wurtzite ZnO with Be on 25% of the cation sites, stress-free, one quasi-random Zn36Be12O48 cell | HSE06 on r²SCAN+rVV10 geometries (remark: this method missed its lab check) | theoretical energy gap (counting any defect levels): 3.42 eV
a 5-layer stack of MoS2 in AbA CaC AcA CaC AcA stacking, sites lettered from the bottom, anions in capitals | DFT-LDA (remark: not checked against measurements) | theoretical energy gap: 0.80 eV
polar orthorhombic ZrO₂ whose cation sites are 3.12% Gd and 3.12% Ga, with 1.56% of the O sites vacant to compensate, zero stress, one Zr₃₀GdGaO₆₃ SQS supercell, best unconstrained minimum-energy path found for switching 32 f.u. | HSE06 on r²SCAN+rVV10 geometries (remark: 4f levels left out) | theoretical energy gap (at the transition state): 5.33 eV
Zn/O co-substituted wurtzite Al₀.₆₇Sc₀.₃₃N (8.33% of cation sites Zn, 8.33% of anion sites O), zero pressure, one Al₂₈Sc₁₆Zn₄N₄₄O₄ SQS | GGA-PBEsol (remark: the same calculation in HSE06 missed its lab check) | theoretical energy gap (counting any defect levels): 2.78 eV